First-principles data

Formula & Symmetry & Case & Theory & Result & measured \\
\hline
CsCl-type LuIr & - & - & DFT-PBE & crystallographic density D$_x$ 16.08 g/cm³; decomposition energy ΔE$_d$ (compound minus competing phases) -74 meV/atom; E$_{coh}$ 6.64 eV per atom; electronic density of states at the Fermi level N(E$_F$) 0.36 per eV per atom & - \\
Cu2VO3(PO4) & Cm & - & DFT-PBEsol & crystallographic density D$_x$ 3.96 g/cm³ & - \\
As1 Si1 Zr1 & #129 & - & DFT-PBE & crystallographic density D$_x$ 5.90 g/cm³; E$_{coh}$ 5.34 eV per atom; electronic density of states at the Fermi level N(E$_F$) 0.33 per eV per atom & - \\
thallium molybdenum chloride (Tl$_3$MoCl$_5$) & #5 & - & DFT-r2SCAN & crystallographic density D$_x$ 5.39 g/cm³; decomposition energy ΔE$_d$ (compound minus competing phases) 51 meV/atom; E$_{coh}$ 3.17 eV per atom & - \\
rutile-type silica & - & spin-unpolarized & DFT-r2SCAN & crystallographic density D$_x$ 4.27 g/cm³; E$_{coh}$ 6.33 eV per atom & SiO2 (stishovite, P42/mnm): density 4.3 g/cm³ (approximate), cohesive energy 1809.7 kJ/mol (298 K, enthalpy of atomisation from thermochemical data) \\
chromium cobalt phosphide (Cr$_2$CoP) & #121 & - & DFT-PBE & crystallographic density D$_x$ 7.21 g/cm³; decomposition energy ΔE$_d$ (compound minus competing phases) 101 meV/atom; E$_{coh}$ 4.53 eV per atom; electronic density of states at the Fermi level N(E$_F$) 0.63 per eV per atom & - \\
2H-LiTaSe$_2$ & - & - & DFT-r2SCAN & crystallographic density D$_x$ 7.97 g/cm³; E$_{coh}$ 4.80 eV per atom & - \\
sodium hexafluorocobaltate(III) & #148 & - & r2SCAN+U & crystallographic density D$_x$ 3.05 g/cm³; decomposition energy ΔE$_d$ (compound minus competing phases) -30 meV/atom & - \\
inverse spinel copper ferrite & #74 & - & r2SCAN+rVV10 & crystallographic density D$_x$ 5.48 g/cm³; decomposition energy ΔE$_d$ (compound minus competing phases) 28 meV/atom; E$_{coh}$ 5.06 eV per atom & CuFe2O4 (tetragonal spinel, I41/amd): density 5.38 g/cm³ \\
sodium fluoride & #65 & - & DFT-r2SCAN & crystallographic density D$_x$ 2.75 g/cm³; E$_{coh}$ 3.90 eV per atom & NaF (Fm-3m): cohesive energy 181.8 kcal/mol (experimental atomization energy per formula unit); NaF (phase not stated): density 2790 kg/m³, or 2.79 g/cm³ (single crystal, cubic m3m) \\
calcium magnesium oxide (CaMg$_8$O$_9$) & #71 & - & DFT-r2SCAN & crystallographic density D$_x$ 3.56 g/cm³; decomposition energy ΔE$_d$ (compound minus competing phases) 49 meV/atom; E$_{coh}$ 5.25 eV per atom & - \\
cadmium manganese telluride (CdMn$_2$Te$_4$) & #74 & - & DFT-r2SCAN & crystallographic density D$_x$ 5.88 g/cm³; decomposition energy ΔE$_d$ (compound minus competing phases) 119 meV/atom; E$_{coh}$ 2.76 eV per atom; electronic density of states at the Fermi level N(E$_F$) 0.40 per eV per atom & - \\
rubidium platinum antimonide (RbPt$_4$Sb$_2$) & #12 & - & r2SCAN+rVV10 & crystallographic density D$_x$ 11.58 g/cm³; decomposition energy ΔE$_d$ (compound minus competing phases) 11 meV/atom; E$_{coh}$ 4.78 eV per atom; electronic density of states at the Fermi level N(E$_F$) 0.58 per eV per atom & - \\
Fe1 Li1 O8 V2 Zn1 & #1 & - & r2SCAN+U & crystallographic density D$_x$ 3.72 g/cm³ & - \\
F2 K1 Nb3 O4 & #5 & spin-unpolarized & DFT-r2SCAN & crystallographic density D$_x$ 4.55 g/cm³; E$_{coh}$ 5.99 eV per atom & - \\
CeNb$_5$Ru$_4$ intermetallic & #83 & - & DFT-r2SCAN & crystallographic density D$_x$ 9.89 g/cm³; decomposition energy ΔE$_d$ (compound minus competing phases) 97 meV/atom; E$_{coh}$ 6.36 eV per atom; electronic density of states at the Fermi level N(E$_F$) 0.63 per eV per atom & - \\
NdRh2Si2 & I4/mmm & - & DFT-PBE & crystallographic density D$_x$ 7.86 g/cm³; decomposition energy ΔE$_d$ (compound minus competing phases) -80 meV/atom; electronic density of states at the Fermi level N(E$_F$) 0.52 per eV per atom & - \\
Rh1 Sb1 Se3 & #62 & - & r2SCAN+rVV10 & crystallographic density D$_x$ 6.81 g/cm³; decomposition energy ΔE$_d$ (compound minus competing phases) 20 meV/atom; E$_{coh}$ 3.78 eV per atom & - \\
T2-MgAl2C2 & P-3m1 & - & DFT-PBE & crystallographic density D$_x$ 2.93 g/cm³; decomposition energy ΔE$_d$ (compound minus competing phases) 3 meV/atom; E$_{coh}$ 4.88 eV per atom & - \\
TiVMn intermetallic & #74 & - & DFT-PBEsol & crystallographic density D$_x$ 6.43 g/cm³; electronic density of states at the Fermi level N(E$_F$) 0.57 per eV per atom & - \\
lithium nickel chromium fluoride (LiNiCrF$_6$) & #102 & - & DFT-r2SCAN & crystallographic density D$_x$ 4.04 g/cm³; decomposition energy ΔE$_d$ (compound minus competing phases) -15 meV/atom; E$_{coh}$ 4.53 eV per atom & - \\
calcium copper sulfide (CaCu$_2$S$_2$) & #164 & - & r2SCAN+rVV10 & crystallographic density D$_x$ 4.55 g/cm³; decomposition energy ΔE$_d$ (compound minus competing phases) 16 meV/atom; E$_{coh}$ 4.44 eV per atom & - \\
lutetium indium oxide (LuInO$_3$) & #161 & - & DFT-r2SCAN & crystallographic density D$_x$ 8.49 g/cm³; decomposition energy ΔE$_d$ (compound minus competing phases) 49 meV/atom; E$_{coh}$ 5.86 eV per atom & LuInO3 (P63cm): density 8.3 g/cm³ \\
lithium nickel osmium oxide (LiNiOsO$_4$) & #74 & - & r2SCAN+U & crystallographic density D$_x$ 6.97 g/cm³; decomposition energy ΔE$_d$ (compound minus competing phases) 59 meV/atom; electronic density of states at the Fermi level N(E$_F$) 0.12 per eV per atom & - \\